Calculated properties

Compound  Space group  Method  Remark  ω_max(Γ) [cm^-1]
hexagonal CuMgCa  P-62m, no. 189  SevenNet-l3i5 (machine-learned potential)  without LO-TO splitting  215
Zr5S2  C2/c  PBEsol  without LO-TO splitting  375
Rb2OsO4  I-42m  PBEsol  without LO-TO splitting  879
rhombohedral Co5Rh2  R-3m, no. 166  SevenNet-l3i5 (machine-learned potential)  without LO-TO splitting  282